Relaxed structures from a DFT study of XeF2 adsorbed on bare Al(111)

They can include metastable forms and reference structures, such as a clean host or a free molecule. Learned potentials proposed many of the starting structures, and made any amorphous part.

A slab (Al64F2Xe), relaxed in r2SCAN+rVV10 with the first 32 atoms held:
67
Lattice="11.281 0 0 -5.6405 9.7697 0 0 0 28" pbc="T T F"
Al 0 1.628 5
Al 2.82 1.628 5
Al 5.641 1.628 5
Al 8.461 1.628 5
Al -1.41 4.071 5
Al 1.41 4.071 5
Al 4.23 4.071 5
Al 7.051 4.071 5
Al -2.82 6.513 5
Al 0 6.513 5
Al 2.82 6.513 5
Al 5.641 6.513 5
Al -4.23 8.956 5
Al -1.41 8.956 5
Al 1.41 8.956 5
Al 4.23 8.956 5
Al 1.41 0.814 7.303
Al 4.23 0.814 7.303
Al 7.051 0.814 7.303
Al 9.871 0.814 7.303
Al 0 3.257 7.303
Al 2.82 3.257 7.303
Al 5.641 3.257 7.303
Al 8.461 3.257 7.303
Al -1.41 5.699 7.303
Al 1.41 5.699 7.303
Al 4.23 5.699 7.303
Al 7.051 5.699 7.303
Al -2.82 8.141 7.303
Al 0 8.141 7.303
Al 2.82 8.141 7.303
Al 5.641 8.141 7.303
Al 2.805 0.004 9.604
Al 5.622 0.013 9.605
Al -1.399 2.439 9.622
Al 1.377 2.424 9.637
Al 4.222 2.448 9.613
Al 7.037 2.45 9.603
Al -0.016 4.897 9.591
Al 2.819 4.885 9.601
Al 5.631 4.889 9.613
Al 8.44 4.894 9.606
Al -1.43 7.339 9.605
Al 1.392 7.335 9.59
Al 7.04 7.339 9.604
Al 4.23 7.365 9.637
Al 2.828 9.762 9.622
Al 11.243 0.022 9.696
Al 2.837 1.632 11.908
Al 5.626 1.638 11.932
Al 8.442 1.639 11.88
Al -1.431 4.108 11.891
Al 1.4 4.104 11.885
Al 4.226 4.073 11.94
Al 7.036 4.078 11.932
Al -2.831 6.522 11.929
Al -0.027 6.529 11.915
Al 2.787 6.505 11.885
Al 5.645 6.497 11.909
Al -4.221 8.95 11.912
Al -1.423 8.961 11.929
Al 1.367 8.955 11.891
Al 0 1.67 12.269
Al 4.195 8.935 12.269
F 0.054 1.755 13.949
F 4.147 8.845 13.949
Xe 8.183 1.789 15.665

A slab (Al64F2Xe), relaxed in r2SCAN+rVV10 with the first 32 atoms held:
67
Lattice="11.281 0 0 -5.6405 9.7697 0 0 0 28" pbc="T T F"
Al 0 1.628 5
Al 2.82 1.628 5
Al 5.641 1.628 5
Al 8.461 1.628 5
Al -1.41 4.071 5
Al 1.41 4.071 5
Al 4.23 4.071 5
Al 7.051 4.071 5
Al -2.82 6.513 5
Al 0 6.513 5
Al 2.82 6.513 5
Al 5.641 6.513 5
Al -4.23 8.956 5
Al -1.41 8.956 5
Al 1.41 8.956 5
Al 4.23 8.956 5
Al 1.41 0.814 7.303
Al 4.23 0.814 7.303
Al 7.051 0.814 7.303
Al 9.871 0.814 7.303
Al 0 3.257 7.303
Al 2.82 3.257 7.303
Al 5.641 3.257 7.303
Al 8.461 3.257 7.303
Al -1.41 5.699 7.303
Al 1.41 5.699 7.303
Al 4.23 5.699 7.303
Al 7.051 5.699 7.303
Al -2.82 8.141 7.303
Al 0 8.141 7.303
Al 2.82 8.141 7.303
Al 5.641 8.141 7.303
Al 2.803 0.011 9.614
Al 11.266 0.009 9.61
Al 1.409 2.44 9.605
Al -1.418 2.472 9.632
Al 4.213 2.451 9.614
Al 7.028 2.456 9.597
Al -2.809 4.878 9.64
Al -0.031 4.876 9.622
Al 2.807 4.893 9.6
Al 5.625 4.896 9.614
Al -1.435 7.342 9.595
Al 4.232 7.329 9.605
Al 7.033 7.337 9.615
Al 1.402 7.358 9.622
Al 0.012 9.763 9.639
Al 2.791 9.761 9.632
Al -0.003 1.629 11.91
Al 2.803 1.638 11.936
Al 8.427 1.648 11.879
Al 5.612 1.655 11.913
Al 1.405 4.071 11.892
Al 4.21 4.082 11.941
Al 7.013 4.082 11.914
Al -2.85 6.541 11.913
Al -0.036 6.534 11.864
Al 2.818 6.518 11.892
Al 5.623 6.523 11.937
Al -4.25 8.967 11.944
Al -1.448 8.967 11.913
Al 4.228 8.957 11.91
Al -1.428 4.083 12.332
Al 1.391 8.964 12.332
F -1.423 4.088 14.015
F 1.388 8.959 14.015
Xe 1.495 5.646 15.671

A slab (Al64F2Xe), relaxed in rev-vdW-DF2 with the first 32 atoms held:
67
Lattice="11.4311 0 0 -5.7155 9.8996 0 0 0 28.3724" pbc="T T F"
Al 0 1.65 5.066
Al 2.857 1.65 5.066
Al 5.716 1.65 5.066
Al 8.573 1.65 5.066
Al -1.429 4.125 5.066
Al 1.429 4.125 5.066
Al 4.286 4.125 5.066
Al 7.145 4.125 5.066
Al -2.857 6.6 5.066
Al 0 6.6 5.066
Al 2.857 6.6 5.066
Al 5.716 6.6 5.066
Al -4.286 9.075 5.066
Al -1.429 9.075 5.066
Al 1.429 9.075 5.066
Al 4.286 9.075 5.066
Al 1.429 0.825 7.4
Al 4.286 0.825 7.4
Al 7.145 0.825 7.4
Al 10.002 0.825 7.4
Al 0 3.3 7.4
Al 2.858 3.3 7.4
Al 5.716 3.3 7.4
Al 8.573 3.3 7.4
Al -1.429 5.775 7.4
Al 1.429 5.775 7.4
Al 4.286 5.775 7.4
Al 7.145 5.775 7.4
Al -2.857 8.249 7.4
Al 0 8.249 7.4
Al 2.858 8.249 7.4
Al 5.716 8.249 7.4
Al 2.857 0.002 9.739
Al 11.429 0.001 9.737
Al 1.444 2.462 9.734
Al 4.286 2.473 9.739
Al 7.142 2.476 9.736
Al -0.021 4.93 9.746
Al 2.858 4.949 9.721
Al 5.718 4.951 9.739
Al -1.434 7.428 9.734
Al 4.305 7.418 9.734
Al 7.143 7.425 9.74
Al 1.436 7.453 9.746
Al -1.423 2.5 9.76
Al -2.831 4.933 9.755
Al 0.028 9.885 9.755
Al 2.839 9.882 9.76
Al 0.001 6.599 12.039
Al 0.021 1.643 12.081
Al 2.877 1.639 12.093
Al 5.733 1.64 12.08
Al 8.576 1.649 12.061
Al 1.441 4.109 12.053
Al 4.304 4.115 12.094
Al 7.162 4.115 12.08
Al -2.841 6.59 12.079
Al 2.877 6.598 12.053
Al 5.734 6.588 12.094
Al -4.269 9.064 12.101
Al -1.412 9.066 12.079
Al 4.303 9.06 12.081
Al -1.41 4.116 12.627
Al 1.446 9.063 12.627
F -1.39 4.119 14.321
F 1.454 9.044 14.321
Xe 1.825 5.545 15.819

A slab (Al64F2Xe), relaxed in vdW-DF2 with the first 32 atoms held:
67
Lattice="11.5698 0 0 -5.7849 10.0198 0 0 0 28.7168" pbc="T T F"
Al 0 1.67 5.128
Al 2.892 1.67 5.128
Al 5.785 1.67 5.128
Al 8.678 1.67 5.128
Al -1.446 4.175 5.128
Al 1.446 4.175 5.128
Al 4.338 4.175 5.128
Al 7.231 4.175 5.128
Al -2.892 6.68 5.128
Al 0 6.68 5.128
Al 2.892 6.68 5.128
Al 5.785 6.68 5.128
Al -4.338 9.185 5.128
Al -1.446 9.185 5.128
Al 1.446 9.185 5.128
Al 4.338 9.185 5.128
Al 1.446 0.835 7.49
Al 4.338 0.835 7.49
Al 7.231 0.835 7.49
Al 10.124 0.835 7.49
Al 0 3.34 7.49
Al 2.892 3.34 7.49
Al 5.785 3.34 7.49
Al 8.678 3.34 7.49
Al -1.446 5.845 7.49
Al 1.446 5.845 7.49
Al 4.338 5.845 7.49
Al 7.231 5.845 7.49
Al -2.892 8.349 7.49
Al 0 8.349 7.49
Al 2.892 8.349 7.49
Al 5.785 8.349 7.49
Al -0.014 4.987 9.847
Al 2.909 5 9.838
Al 1.459 7.538 9.847
Al -1.434 2.522 9.861
Al 1.469 2.487 9.861
Al 4.353 2.494 9.861
Al 7.253 2.493 9.9
Al -2.865 4.992 9.867
Al 5.802 5.004 9.861
Al -4.327 7.505 9.863
Al -1.429 7.505 9.895
Al 4.366 7.505 9.861
Al -5.771 10.011 9.857
Al -2.878 10.014 9.862
Al 0.029 10.006 9.867
Al 2.884 10.001 9.861
Al 2.939 1.645 12.244
Al 0.027 1.672 12.247
Al 1.45 4.151 12.212
Al 0.042 6.656 12.238
Al 2.915 6.688 12.212
Al 5.83 6.652 12.245
Al 4.351 9.161 12.247
Al 5.85 1.613 12.285
Al 8.722 1.644 12.267
Al 7.313 4.147 12.285
Al 4.38 4.151 12.255
Al -2.828 6.621 12.283
Al -4.293 9.159 12.264
Al -1.363 9.159 12.282
Al -1.403 4.149 13.146
Al 1.49 9.16 13.146
F -1.331 4.139 14.845
F 1.535 9.104 14.844
Xe 1.937 5.562 16.231
